Relaxed structures from a DFT study of a Ga vacancy near the interface of pseudomorphic Al0.5Ga0.5N on GaN(0001)

They can include metastable forms and reference structures, such as a clean host or a free molecule. Learned potentials proposed many of the starting structures, and made any amorphous part.

A periodic cell (Al40Ga119N160, charge +4, net moment 1 μB), relaxed in r2SCAN:
319
Lattice="12.7344 0 0 0 11.0283 0 0 0 25.6158" pbc="T T T"
N 6.657 2.21 0.215
N 3.165 1.866 0.67
N 9.58 1.878 0.671
N 12.724 1.864 0.706
N 1.585 4.602 0.673
N 4.738 4.643 0.745
N 11.149 4.623 0.713
N 7.995 4.671 0.686
N 3.171 7.36 0.711
N 6.359 7.377 0.671
N 9.557 7.395 0.706
N 12.731 7.368 0.668
N 1.587 10.128 0.712
N 4.768 10.106 0.665
N 7.94 10.137 0.681
N 11.139 10.134 0.667
Ga 8.022 0.933 1.271
Ga 12.726 9.193 1.347
Ga 4.483 0.772 1.428
Ga 1.54 0.926 1.368
Ga 11.168 0.915 1.375
Ga 0.005 3.704 1.369
Ga 3.153 3.704 1.38
Ga 9.563 3.74 1.387
Ga 6.367 3.87 1.353
Ga 1.571 6.436 1.351
Ga 4.757 6.485 1.381
Ga 7.966 6.501 1.368
Ga 11.156 6.465 1.366
Ga 3.134 9.164 1.366
Ga 6.335 9.191 1.378
Ga 9.592 9.213 1.375
N 7.928 0.955 3.195
N 1.582 0.937 3.299
N 4.761 0.934 3.276
N 11.129 0.935 3.297
N 3.17 3.692 3.307
N 6.362 3.693 3.256
N 9.544 3.698 3.301
N 12.726 3.694 3.303
N 1.581 6.449 3.293
N 4.772 6.457 3.309
N 7.95 6.458 3.298
N 11.133 6.456 3.3
N 3.177 9.208 3.298
N 6.358 9.208 3.295
N 9.539 9.219 3.295
N 12.722 9.208 3.289
Ga 6.361 1.865 3.925
Ga 9.538 1.86 3.937
Ga 7.947 10.137 3.934
Ga 3.151 1.871 3.976
Ga 12.721 1.861 3.963
Ga 1.576 4.619 3.965
Ga 4.76 4.616 3.954
Ga 7.957 4.621 3.956
Ga 11.142 4.62 3.963
Ga 3.168 7.363 3.962
Ga 6.362 7.366 3.97
Ga 9.545 7.373 3.961
Ga 12.728 7.371 3.957
Ga 1.577 10.122 3.958
Ga 4.766 10.102 3.974
Ga 11.14 10.125 3.963
N 3.175 1.849 5.898
N 9.532 1.848 5.872
N 6.357 1.851 5.858
N 12.723 1.85 5.896
N 1.583 4.607 5.9
N 4.77 4.606 5.887
N 7.947 4.608 5.886
N 11.133 4.609 5.896
N 3.175 7.365 5.897
N 6.36 7.369 5.9
N 9.541 7.369 5.895
N 12.726 7.365 5.895
N 1.583 10.121 5.894
N 4.767 10.124 5.895
N 7.949 10.133 5.87
N 11.133 10.122 5.894
Ga 4.77 0.933 6.545
Ga 7.946 0.934 6.541
Ga 11.129 0.932 6.542
Ga 3.175 3.692 6.548
Ga 6.358 3.687 6.542
Ga 9.541 3.687 6.539
Ga 1.581 6.446 6.549
Ga 4.767 6.446 6.548
Ga 7.952 6.446 6.549
Ga 11.134 6.447 6.549
Ga 6.364 9.206 6.546
Ga 9.539 9.207 6.543
Ga 12.724 9.201 6.548
Ga 1.578 0.928 6.552
Ga 12.724 3.689 6.551
Ga 3.171 9.201 6.551
N 1.583 0.926 8.493
N 4.771 0.927 8.484
N 7.948 0.927 8.483
N 11.13 0.927 8.484
N 3.178 3.683 8.488
N 6.36 3.679 8.485
N 9.541 3.68 8.482
N 12.725 3.682 8.493
N 1.584 6.441 8.489
N 4.769 6.438 8.49
N 7.951 6.438 8.489
N 11.133 6.44 8.492
N 3.177 9.198 8.492
N 6.362 9.2 8.486
N 9.538 9.2 8.487
N 12.725 9.198 8.49
Ga 3.178 1.845 9.13
Ga 6.359 1.843 9.137
Ga 9.542 1.845 9.131
Ga 12.722 1.843 9.134
Ga 1.585 4.602 9.13
Ga 4.769 4.599 9.133
Ga 7.953 4.599 9.131
Ga 11.131 4.6 9.133
Ga 3.175 7.356 9.133
Ga 6.361 7.36 9.13
Ga 9.541 7.36 9.133
Ga 12.727 7.359 9.131
Ga 1.582 10.114 9.134
Ga 4.771 10.117 9.132
Ga 7.95 10.117 9.136
Ga 11.133 10.117 9.131
N 3.182 1.838 11.08
N 6.36 1.836 11.089
N 9.543 1.839 11.082
N 12.723 1.836 11.086
N 1.588 4.596 11.078
N 4.77 4.592 11.086
N 7.954 4.594 11.082
N 11.13 4.593 11.086
N 3.176 7.35 11.084
N 6.364 7.356 11.08
N 9.541 7.354 11.086
N 12.73 7.353 11.079
N 1.583 10.107 11.085
N 4.773 10.112 11.083
N 7.95 10.111 11.089
N 11.135 10.112 11.083
Ga 1.586 0.919 11.708
Ga 4.769 0.918 11.726
Ga 7.954 0.92 11.721
Ga 11.131 0.919 11.726
Ga 3.175 3.675 11.719
Ga 6.363 3.675 11.717
Ga 9.542 3.672 11.727
Ga 12.729 3.677 11.709
Ga 1.584 6.431 11.72
Ga 4.771 6.434 11.709
Ga 7.951 6.431 11.72
Ga 11.137 6.434 11.709
Ga 3.178 9.19 11.709
Ga 6.361 9.189 11.726
Ga 9.544 9.192 11.716
Ga 12.725 9.189 11.719
N 1.619 0.932 13.663
N 4.744 0.897 13.7
N 7.986 0.932 13.683
N 11.102 0.898 13.7
N 9.515 3.647 13.701
N 0.028 3.69 13.664
N 3.148 3.653 13.687
N 6.394 3.683 13.678
N 1.557 6.41 13.688
N 4.803 6.445 13.664
N 7.923 6.407 13.689
N 11.169 6.446 13.665
N 3.21 9.201 13.664
N 6.336 9.167 13.701
N 9.573 9.205 13.678
N 12.698 9.167 13.687
Ga -0.001 1.835 14.266
Al 3.177 1.835 14.258
Ga 6.367 1.83 14.288
Al 9.543 1.831 14.282
Al 1.589 4.59 14.259
Ga 4.769 4.59 14.268
Al 7.956 4.59 14.261
Ga 11.143 4.59 14.268
Ga 3.18 7.345 14.269
Al 6.363 7.34 14.26
Ga 9.547 7.343 14.268
Al 12.732 7.346 14.257
Ga 1.588 10.104 14.266
Al 4.768 10.101 14.258
Ga 7.955 10.108 14.287
Al 11.141 10.103 14.259
N 0.029 1.847 16.235
N 3.144 1.813 16.162
N 9.505 1.805 16.208
N 1.56 4.565 16.164
N 4.801 4.599 16.238
N 7.924 4.568 16.167
N 11.173 4.603 16.239
N 6.33 7.313 16.166
N 12.701 7.323 16.161
N 3.212 7.354 16.238
N 9.577 7.354 16.239
N 1.619 10.116 16.235
N 4.734 10.075 16.162
N 11.111 10.079 16.163
N 6.4 1.839 16.284
N 7.984 10.123 16.282
Al 1.591 0.908 16.78
Ga 4.747 0.896 16.771
Al 7.959 0.909 16.834
Ga 11.149 0.899 16.778
Al 0.006 3.669 16.784
Ga 3.174 3.664 16.791
Al 6.367 3.681 16.78
Ga 9.544 3.68 16.784
Ga 1.582 6.417 16.788
Al 4.771 6.417 16.79
Ga 7.95 6.418 16.792
Al 11.15 6.426 16.782
Al 3.176 9.174 16.782
Ga 6.341 9.161 16.771
Al 9.565 9.172 16.774
Ga 12.73 9.172 16.785
N 1.623 0.921 18.687
N 0.041 3.683 18.693
N 6.398 3.702 18.693
N 4.802 6.424 18.703
N 11.185 6.443 18.69
N 3.209 9.187 18.689
N 9.604 9.178 18.684
N 4.715 0.873 18.752
N 11.13 0.884 18.755
N 3.158 3.644 18.772
N 9.524 3.67 18.766
N 1.56 6.399 18.762
N 7.927 6.395 18.776
N 6.313 9.131 18.751
N 12.704 9.159 18.759
N 7.989 0.921 18.869
Ga 6.274 1.874 19.244
Ga 7.961 9.984 19.238
Ga 0.023 1.833 19.307
Al 3.158 1.823 19.307
Al 9.627 1.871 19.267
Al 1.593 4.583 19.314
Ga 4.776 4.585 19.336
Al 7.953 4.58 19.329
Ga 11.17 4.601 19.306
Al 0.004 7.341 19.31
Ga 3.184 7.336 19.314
Al 6.351 7.311 19.314
Ga 9.569 7.322 19.308
Ga 1.596 10.096 19.307
Al 4.753 10.076 19.298
Al 11.152 10.091 19.306
Al 7.953 0.889 21.137
N 3.144 1.802 21.21
N 9.54 1.824 21.204
N 1.568 4.56 21.221
N 6.328 7.301 21.222
N 12.705 7.325 21.214
N 4.736 10.057 21.203
N 11.104 10.081 21.215
N 0.032 1.845 21.288
N 6.372 1.823 21.274
N 7.913 4.537 21.259
N 4.843 4.559 21.347
N 11.183 4.608 21.288
N 3.224 7.338 21.294
N 9.581 7.354 21.29
N 1.625 10.111 21.287
N 7.981 10.079 21.268
Al 1.595 0.902 21.832
Ga 4.753 0.879 21.8
Ga 11.147 0.899 21.816
Ga 3.175 3.649 21.843
Al 0.015 3.67 21.836
Ga 9.562 3.677 21.823
Ga 1.584 6.414 21.839
Ga 7.95 6.416 21.829
Al 11.158 6.433 21.83
Al 3.178 9.161 21.835
Ga 6.338 9.154 21.805
Al 9.56 9.179 21.816
Ga 12.731 9.173 21.836
Al 6.393 3.596 21.877
Al 4.779 6.397 21.851
N 4.511 0.753 23.729
N 1.616 0.925 23.742
N 0.045 3.695 23.746
N 11.193 6.475 23.737
N 3.205 9.173 23.744
N 9.585 9.22 23.732
N 11.104 0.904 23.795
N 3.149 3.645 23.823
N 9.55 3.703 23.804
N 1.55 6.406 23.811
N 4.812 6.397 23.759
N 7.923 6.412 23.809
N 6.305 9.126 23.792
N 12.688 9.181 23.808
N 6.459 3.541 23.927
Ga 0.047 1.852 24.376
Al 3.125 1.853 24.395
Al 1.588 4.602 24.393
Ga 4.722 4.582 24.443
Al 8.049 4.654 24.434
Ga 11.217 4.658 24.386
Ga 3.172 7.324 24.378
Al 6.336 7.286 24.397
Ga 9.587 7.323 24.381
Al 0.011 7.37 24.388
Al 4.744 10.036 24.394
Ga 1.589 10.098 24.375
Al 11.149 10.117 24.395
Al 9.868 2.049 24.495
Ga 7.942 9.745 24.461
N 6.818 2.326 24.583

A periodic cell (Al40Ga119N160, charge +3), relaxed in r2SCAN:
319
Lattice="12.7344 0 0 0 11.0283 0 0 0 25.6158" pbc="T T T"
N 5.902 1.904 0.265
N 7.944 4.568 0.647
N 3.094 1.837 0.698
N 9.539 1.836 0.661
N 12.712 1.841 0.715
N 1.565 4.591 0.669
N 4.729 4.61 0.714
N 11.123 4.584 0.71
N 3.164 7.338 0.714
N 6.354 7.336 0.676
N 9.536 7.321 0.708
N 12.715 7.341 0.671
N 4.746 10.05 0.705
N 1.573 10.1 0.727
N 7.94 10.076 0.706
N 11.122 10.097 0.669
Ga 4.605 0.816 1.348
Ga 11.157 0.895 1.341
Ga 6.335 3.71 1.262
Ga 1.56 6.424 1.349
Ga 12.709 9.171 1.344
Ga 8.195 0.761 1.406
Ga 1.53 0.899 1.379
Ga 9.559 3.646 1.365
Ga 3.114 3.659 1.381
Ga 12.719 3.671 1.364
Ga 7.934 6.444 1.363
Ga 11.143 6.421 1.357
Ga 4.761 6.471 1.381
Ga 9.567 9.149 1.35
Ga 3.141 9.16 1.377
Ga 6.35 9.166 1.365
N 6.349 3.634 3.196
N 1.569 0.904 3.312
N 4.754 0.903 3.258
N 7.94 0.905 3.272
N 11.12 0.905 3.288
N 3.16 3.663 3.302
N 9.533 3.662 3.291
N 12.718 3.666 3.303
N 1.574 6.42 3.293
N 4.762 6.418 3.304
N 7.938 6.41 3.291
N 11.128 6.421 3.297
N 3.164 9.174 3.311
N 6.349 9.169 3.301
N 9.534 9.174 3.293
N 12.713 9.176 3.292
Ga 6.339 1.821 3.919
Ga 4.76 4.574 3.928
Ga 7.937 4.57 3.927
Ga 9.539 7.333 3.949
Ga 11.128 10.093 3.95
Ga 3.156 1.825 3.953
Ga 9.55 1.834 3.96
Ga 12.713 1.828 3.956
Ga 1.568 4.591 3.96
Ga 11.131 4.589 3.952
Ga 3.16 7.335 3.959
Ga 6.352 7.334 3.962
Ga 12.719 7.343 3.951
Ga 1.567 10.091 3.957
Ga 4.757 10.085 3.952
Ga 7.94 10.071 3.957
N 3.173 1.825 5.888
N 6.353 1.826 5.858
N 9.534 1.826 5.888
N 12.718 1.828 5.896
N 1.579 4.584 5.897
N 4.77 4.577 5.869
N 7.937 4.577 5.868
N 11.126 4.584 5.892
N 3.172 7.338 5.897
N 6.355 7.34 5.895
N 9.535 7.339 5.889
N 12.721 7.341 5.893
N 1.578 10.097 5.897
N 4.763 10.1 5.888
N 7.945 10.1 5.889
N 11.127 10.098 5.891
Ga 1.577 0.907 6.541
Ga 4.764 0.909 6.536
Ga 7.942 0.909 6.536
Ga 11.13 0.906 6.543
Ga 3.174 3.665 6.534
Ga 6.353 3.66 6.535
Ga 9.534 3.667 6.535
Ga 12.719 3.666 6.544
Ga 1.578 6.423 6.545
Ga 4.763 6.416 6.538
Ga 7.946 6.417 6.535
Ga 11.13 6.423 6.541
Ga 3.17 9.178 6.542
Ga 6.353 9.179 6.542
Ga 9.539 9.177 6.541
Ga 12.72 9.178 6.542
N 1.584 0.913 8.487
N 4.769 0.913 8.48
N 7.946 0.913 8.481
N 11.13 0.912 8.485
N 3.177 3.669 8.48
N 6.357 3.665 8.48
N 9.538 3.669 8.48
N 12.724 3.669 8.49
N 1.583 6.426 8.488
N 4.767 6.421 8.485
N 7.949 6.421 8.48
N 11.132 6.426 8.488
N 3.176 9.182 8.488
N 6.358 9.181 8.485
N 9.539 9.182 8.486
N 12.724 9.183 8.486
Ga 3.177 1.833 9.126
Ga 6.357 1.831 9.131
Ga 9.54 1.833 9.126
Ga 12.724 1.83 9.128
Ga 1.586 4.588 9.126
Ga 4.766 4.585 9.13
Ga 7.949 4.587 9.127
Ga 11.13 4.587 9.128
Ga 3.176 7.343 9.129
Ga 6.359 7.342 9.126
Ga 9.539 7.343 9.128
Ga 12.726 7.346 9.126
Ga 1.582 10.101 9.127
Ga 4.768 10.104 9.126
Ga 7.948 10.102 9.128
Ga 11.134 10.102 9.126
N 3.183 1.837 11.078
N 6.36 1.836 11.085
N 9.545 1.837 11.078
N 12.727 1.833 11.08
N 1.592 4.592 11.077
N 4.77 4.589 11.085
N 7.953 4.592 11.078
N 11.133 4.589 11.082
N 3.179 7.347 11.083
N 6.364 7.348 11.078
N 9.54 7.346 11.082
N 12.732 7.35 11.076
N 1.585 10.104 11.08
N 4.773 10.11 11.076
N 7.951 10.107 11.081
N 11.139 10.107 11.075
Ga 1.589 0.916 11.707
Ga 4.77 0.916 11.723
Ga 7.954 0.918 11.713
Ga 11.136 0.915 11.716
Ga 3.179 3.673 11.723
Ga 6.364 3.674 11.717
Ga 9.542 3.673 11.723
Ga 12.731 3.673 11.706
Ga 1.586 6.429 11.718
Ga 4.772 6.429 11.714
Ga 7.952 6.427 11.724
Ga 11.139 6.432 11.706
Ga 3.18 9.189 11.707
Ga 6.36 9.186 11.717
Ga 9.547 9.188 11.706
Ga 12.729 9.187 11.718
N 1.624 0.938 13.661
N 4.747 0.904 13.695
N 7.986 0.94 13.671
N 11.112 0.903 13.682
N 0.033 3.695 13.661
N 3.156 3.661 13.696
N 6.397 3.696 13.677
N 9.515 3.662 13.694
N 1.561 6.418 13.686
N 4.806 6.448 13.675
N 7.926 6.412 13.696
N 11.175 6.454 13.659
N 3.215 9.211 13.662
N 6.335 9.172 13.684
N 9.582 9.21 13.659
N 12.705 9.175 13.684
Ga 0.003 1.84 14.27
Al 3.182 1.839 14.26
Ga 6.368 1.844 14.287
Al 9.554 1.839 14.257
Al 1.591 4.599 14.259
Ga 4.78 4.595 14.289
Al 7.955 4.595 14.278
Ga 11.147 4.6 14.266
Al 0.001 7.356 14.259
Ga 3.182 7.357 14.272
Al 6.367 7.356 14.262
Ga 9.555 7.356 14.267
Ga 1.593 10.112 14.274
Al 4.776 10.109 14.259
Ga 7.959 10.108 14.268
Al 11.145 10.111 14.257
N 3.151 1.822 16.163
N 9.527 1.822 16.156
N 0.037 1.86 16.235
N 1.562 4.584 16.161
N 7.92 4.578 16.198
N 11.18 4.62 16.231
N 6.337 7.345 16.165
N 12.707 7.34 16.16
N 3.214 7.379 16.24
N 9.587 7.375 16.232
N 1.627 10.133 16.241
N 4.745 10.094 16.161
N 7.991 10.126 16.233
N 11.116 10.095 16.156
N 6.399 1.868 16.273
N 4.814 4.614 16.279
Al 1.598 0.925 16.796
Ga 4.76 0.911 16.784
Al 7.98 0.918 16.776
Ga 11.146 0.916 16.788
Al 0.008 3.682 16.785
Ga 3.165 3.669 16.784
Al 6.375 3.683 16.837
Ga 9.563 3.671 16.777
Ga 1.586 6.438 16.792
Al 11.154 6.443 16.785
Al 4.78 6.457 16.784
Ga 7.959 6.452 16.782
Al 3.191 9.202 16.797
Ga 6.361 9.198 16.798
Al 9.563 9.199 16.784
Ga 12.731 9.192 16.792
N 1.639 0.949 18.703
N 8.022 0.93 18.674
N 0.043 3.702 18.688
N 9.546 3.663 18.746
N 4.81 6.487 18.692
N 11.188 6.463 18.688
N 3.228 9.228 18.708
N 9.601 9.221 18.685
N 4.737 0.897 18.759
N 11.125 0.907 18.755
N 3.138 3.655 18.765
N 6.408 3.704 18.844
N 1.568 6.426 18.765
N 7.939 6.448 18.754
N 6.334 9.19 18.773
N 12.712 9.181 18.762
Ga 6.391 1.744 19.262
Ga 0.014 1.848 19.317
Al 3.186 1.835 19.333
Al 9.568 1.839 19.31
Al 1.577 4.606 19.315
Al 8.04 4.648 19.266
Ga 11.172 4.612 19.309
Ga 4.705 4.656 19.255
Al 0.003 7.364 19.317
Ga 3.182 7.384 19.324
Al 6.373 7.374 19.319
Ga 9.582 7.38 19.313
Ga 1.6 10.123 19.324
Al 4.774 10.118 19.346
Ga 7.985 10.107 19.323
Al 11.15 10.118 19.319
N 9.533 1.833 21.199
Al 6.379 3.681 21.18
N 1.565 4.591 21.218
N 7.966 4.606 21.196
N 6.338 7.346 21.226
N 12.707 7.344 21.219
N 11.117 10.1 21.218
N 3.185 1.824 21.257
N 6.427 1.849 21.265
N 0.05 1.864 21.288
N 4.797 4.63 21.284
N 11.187 4.624 21.282
N 3.229 7.395 21.303
N 9.593 7.381 21.287
N 1.633 10.138 21.297
N 4.758 10.146 21.274
N 7.998 10.131 21.279
Al 1.604 0.925 21.85
Ga 11.143 0.922 21.849
Al 0.011 3.682 21.834
Ga 3.165 3.681 21.826
Ga 9.571 3.665 21.817
Ga 1.587 6.449 21.84
Al 11.158 6.444 21.841
Al 4.789 6.456 21.833
Ga 7.965 6.455 21.821
Al 9.564 9.209 21.85
Ga 12.73 9.198 21.848
Al 7.997 0.928 21.898
Ga 4.829 0.977 21.891
Al 3.199 9.225 21.86
Ga 6.379 9.209 21.858
N 8.104 0.887 23.713
N 0.041 3.69 23.738
N 11.187 6.447 23.748
N 4.817 6.461 23.746
N 9.6 9.2 23.749
N 1.642 0.941 23.752
N 11.14 0.907 23.815
N 9.552 3.648 23.79
N 3.105 3.667 23.807
N 1.563 6.431 23.814
N 7.927 6.415 23.799
N 6.338 9.169 23.829
N 12.707 9.177 23.816
N 3.242 9.261 23.765
N 4.83 1.014 24.007
Ga 7.974 10.163 24.345
Ga -0.001 1.837 24.378
Al 9.529 1.8 24.356
Al 3.09 1.878 24.443
Al 1.528 4.621 24.393
Ga 11.2 4.599 24.376
Ga 3.154 7.416 24.386
Al 6.377 7.36 24.402
Ga 9.599 7.397 24.374
Al 12.729 7.366 24.389
Ga 1.585 10.12 24.394
Al 11.142 10.117 24.378
Ga 4.462 4.769 24.479
Al 8.299 4.763 24.482
Al 4.81 10.079 24.451
N 5.731 1.964 24.623

A periodic cell (Al40Ga119N160, charge +3), relaxed in r2SCAN:
319
Lattice="12.7344 0 0 0 11.0283 0 0 0 25.6158" pbc="T T T"
N 6.686 2.217 0.241
N 3.158 1.863 0.665
N 9.588 1.881 0.678
N 12.722 1.864 0.712
N 1.584 4.601 0.676
N 4.738 4.639 0.747
N 11.15 4.626 0.717
N 8 4.679 0.694
N 3.17 7.354 0.716
N 6.359 7.375 0.675
N 9.558 7.399 0.71
N 12.731 7.367 0.671
N 1.586 10.126 0.712
N 4.762 10.098 0.663
N 7.94 10.141 0.681
N 11.138 10.135 0.669
Ga 8.015 0.944 1.26
Ga 6.368 3.868 1.348
Ga 1.572 6.433 1.346
Ga 12.729 9.195 1.341
Ga 4.496 0.779 1.392
Ga 1.549 0.928 1.355
Ga 11.17 0.917 1.373
Ga 0.006 3.702 1.365
Ga 3.153 3.692 1.366
Ga 9.564 3.741 1.385
Ga 4.756 6.481 1.374
Ga 7.965 6.505 1.366
Ga 11.156 6.468 1.364
Ga 3.141 9.167 1.353
Ga 6.326 9.195 1.364
Ga 9.586 9.219 1.369
N 7.93 0.957 3.194
N 1.582 0.936 3.296
N 4.764 0.936 3.26
N 11.13 0.935 3.299
N 3.17 3.692 3.303
N 6.364 3.695 3.257
N 9.545 3.699 3.304
N 12.726 3.694 3.305
N 1.58 6.448 3.294
N 4.772 6.456 3.309
N 7.951 6.46 3.301
N 11.133 6.457 3.302
N 3.176 9.207 3.295
N 6.358 9.209 3.29
N 9.539 9.22 3.294
N 12.722 9.207 3.289
Ga 6.359 1.864 3.914
Ga 9.537 1.859 3.931
Ga 4.759 4.615 3.945
Ga 1.578 10.123 3.948
Ga 7.945 10.14 3.925
Ga 3.156 1.868 3.96
Ga 12.724 1.86 3.956
Ga 1.579 4.617 3.958
Ga 7.957 4.622 3.951
Ga 11.143 4.62 3.958
Ga 3.169 7.365 3.953
Ga 6.361 7.369 3.962
Ga 9.545 7.375 3.956
Ga 12.729 7.371 3.952
Ga 4.766 10.107 3.958
Ga 11.14 10.125 3.956
N 3.177 1.848 5.89
N 9.533 1.848 5.87
N 6.357 1.851 5.854
N 12.724 1.851 5.895
N 1.583 4.607 5.897
N 4.771 4.606 5.884
N 7.947 4.609 5.886
N 11.133 4.609 5.896
N 3.175 7.364 5.894
N 6.36 7.369 5.897
N 9.541 7.37 5.894
N 12.726 7.365 5.894
N 1.583 10.121 5.89
N 4.767 10.125 5.887
N 7.949 10.134 5.866
N 11.133 10.122 5.893
Ga 1.58 0.928 6.543
Ga 4.77 0.933 6.535
Ga 7.946 0.935 6.534
Ga 11.129 0.932 6.536
Ga 3.176 3.69 6.54
Ga 6.358 3.686 6.535
Ga 9.541 3.687 6.534
Ga 12.725 3.689 6.545
Ga 1.582 6.446 6.543
Ga 4.767 6.446 6.54
Ga 7.952 6.447 6.543
Ga 11.134 6.448 6.544
Ga 3.172 9.201 6.542
Ga 6.363 9.207 6.537
Ga 9.539 9.208 6.537
Ga 12.725 9.201 6.542
N 1.584 0.926 8.488
N 4.771 0.927 8.478
N 7.948 0.927 8.479
N 11.131 0.927 8.481
N 3.178 3.682 8.483
N 6.36 3.679 8.48
N 9.541 3.68 8.479
N 12.725 3.682 8.491
N 1.584 6.44 8.486
N 4.769 6.438 8.486
N 7.952 6.438 8.486
N 11.133 6.44 8.49
N 3.178 9.198 8.487
N 6.362 9.2 8.481
N 9.539 9.2 8.484
N 12.725 9.198 8.486
Ga 3.178 1.844 9.125
Ga 6.359 1.843 9.131
Ga 9.542 1.845 9.127
Ga 12.723 1.843 9.129
Ga 1.585 4.602 9.126
Ga 4.769 4.599 9.128
Ga 7.952 4.599 9.126
Ga 11.131 4.6 9.129
Ga 3.175 7.357 9.127
Ga 6.361 7.36 9.125
Ga 9.541 7.36 9.129
Ga 12.727 7.359 9.127
Ga 1.583 10.114 9.129
Ga 4.771 10.117 9.126
Ga 7.95 10.117 9.131
Ga 11.133 10.117 9.127
N 3.182 1.838 11.075
N 6.36 1.836 11.084
N 9.543 1.838 11.078
N 12.723 1.835 11.083
N 1.588 4.596 11.075
N 4.77 4.592 11.081
N 7.954 4.594 11.078
N 11.131 4.593 11.083
N 3.176 7.35 11.08
N 6.364 7.356 11.076
N 9.541 7.354 11.084
N 12.73 7.353 11.077
N 1.583 10.107 11.08
N 4.773 10.111 11.078
N 7.95 10.111 11.085
N 11.135 10.112 11.079
Ga 1.587 0.919 11.706
Ga 4.769 0.918 11.723
Ga 7.954 0.92 11.718
Ga 11.131 0.919 11.725
Ga 3.176 3.675 11.717
Ga 6.362 3.674 11.714
Ga 9.542 3.672 11.725
Ga 12.729 3.677 11.707
Ga 1.584 6.431 11.718
Ga 4.771 6.433 11.707
Ga 7.95 6.431 11.718
Ga 11.137 6.434 11.708
Ga 3.179 9.189 11.706
Ga 6.361 9.189 11.724
Ga 9.543 9.192 11.714
Ga 12.725 9.188 11.718
N 1.619 0.931 13.659
N 4.743 0.897 13.694
N 7.986 0.931 13.678
N 11.102 0.898 13.697
N 9.515 3.647 13.698
N 0.028 3.69 13.661
N 3.148 3.653 13.683
N 6.394 3.683 13.672
N 1.557 6.409 13.685
N 4.803 6.444 13.661
N 7.923 6.407 13.686
N 11.169 6.446 13.663
N 3.21 9.201 13.66
N 6.335 9.166 13.696
N 9.573 9.204 13.674
N 12.698 9.167 13.684
Ga -0.001 1.834 14.268
Al 3.177 1.834 14.258
Ga 6.367 1.83 14.288
Al 9.542 1.83 14.282
Al 1.589 4.59 14.261
Ga 4.769 4.589 14.27
Al 7.955 4.589 14.263
Ga 11.142 4.59 14.271
Ga 3.18 7.345 14.271
Al 6.362 7.341 14.261
Ga 9.546 7.342 14.271
Al 12.732 7.346 14.259
Ga 1.589 10.103 14.268
Al 4.768 10.1 14.258
Ga 7.955 10.107 14.288
Al 11.14 10.102 14.261
N 0.028 1.846 16.234
N 3.144 1.812 16.157
N 9.505 1.805 16.203
N 1.559 4.564 16.162
N 4.801 4.598 16.235
N 7.923 4.567 16.165
N 11.172 4.601 16.238
N 6.329 7.313 16.165
N 12.701 7.322 16.16
N 3.212 7.354 16.237
N 9.576 7.353 16.238
N 1.619 10.115 16.233
N 4.734 10.074 16.158
N 11.11 10.078 16.162
N 6.399 1.839 16.274
N 7.983 10.122 16.276
Al 1.593 0.908 16.786
Ga 4.747 0.896 16.779
Al 7.957 0.91 16.84
Ga 11.147 0.899 16.784
Al 0.006 3.668 16.789
Ga 3.175 3.661 16.798
Al 6.365 3.677 16.786
Ga 9.542 3.677 16.79
Ga 1.583 6.416 16.794
Al 4.771 6.416 16.795
Ga 7.948 6.416 16.798
Al 11.149 6.425 16.787
Al 3.178 9.175 16.788
Ga 6.34 9.162 16.779
Al 9.563 9.172 16.78
Ga 12.73 9.172 16.791
N 1.623 0.92 18.687
N 4.715 0.873 18.745
N 0.04 3.682 18.693
N 6.397 3.697 18.692
N 4.802 6.422 18.704
N 11.184 6.442 18.691
N 3.211 9.187 18.689
N 9.601 9.178 18.686
N 7.987 0.92 18.847
N 11.127 0.883 18.756
N 3.158 3.642 18.771
N 9.522 3.666 18.768
N 1.56 6.398 18.763
N 7.925 6.393 18.777
N 6.314 9.132 18.752
N 12.704 9.158 18.761
Ga 7.959 9.994 19.249
Ga 0.024 1.831 19.315
Al 3.163 1.818 19.326
Ga 6.271 1.868 19.271
Al 9.617 1.863 19.275
Al 1.594 4.58 19.322
Ga 4.777 4.581 19.347
Al 7.947 4.576 19.338
Ga 11.169 4.598 19.313
Al 0.005 7.339 19.317
Ga 3.185 7.337 19.324
Al 6.349 7.312 19.322
Ga 9.566 7.322 19.315
Ga 1.6 10.097 19.319
Al 4.753 10.083 19.318
Al 11.15 10.09 19.313
Al 7.943 0.891 21.182
N 3.143 1.8 21.212
N 9.536 1.821 21.209
N 1.566 4.558 21.223
N 6.327 7.299 21.224
N 12.704 7.323 21.218
N 4.735 10.057 21.206
N 11.102 10.079 21.219
N 0.029 1.843 21.289
N 6.369 1.821 21.271
N 7.91 4.536 21.264
N 11.181 4.607 21.29
N 3.223 7.335 21.296
N 9.579 7.354 21.294
N 1.625 10.109 21.291
N 7.98 10.079 21.272
N 4.844 4.555 21.35
Al 1.602 0.904 21.849
Ga 11.147 0.898 21.824
Al 0.015 3.667 21.842
Ga 9.559 3.677 21.83
Ga 1.585 6.41 21.849
Ga 7.945 6.414 21.838
Al 11.158 6.433 21.836
Ga -0.001 9.174 21.845
Ga 6.327 9.156 21.817
Al 9.558 9.179 21.823
Ga 4.743 0.872 21.923
Ga 3.175 3.636 21.855
Al 6.391 3.583 21.894
Al 4.779 6.391 21.86
Al 3.186 9.163 21.853
N 1.598 0.929 23.75
N 0.039 3.694 23.75
N 11.189 6.477 23.742
N 9.578 9.223 23.737
N 4.618 0.812 23.792
N 11.09 0.904 23.799
N 3.146 3.632 23.826
N 9.552 3.707 23.809
N 1.546 6.396 23.817
N 4.812 6.384 23.765
N 7.92 6.414 23.815
N 6.295 9.12 23.795
N 3.205 9.153 23.754
N 12.685 9.179 23.813
N 6.475 3.54 23.942
Ga 0.05 1.848 24.379
Al 3.198 1.794 24.358
Al 1.594 4.587 24.393
Ga 4.724 4.558 24.439
Al 8.045 4.654 24.439
Ga 11.217 4.658 24.388
Ga 3.173 7.325 24.378
Al 6.325 7.292 24.398
Ga 9.582 7.327 24.383
Al 0.013 7.368 24.389
Ga 1.603 10.103 24.367
Al 4.733 10.126 24.36
Al 11.146 10.117 24.395
Al 9.853 2.048 24.497
Ga 7.923 9.752 24.455
N 6.852 2.323 24.605
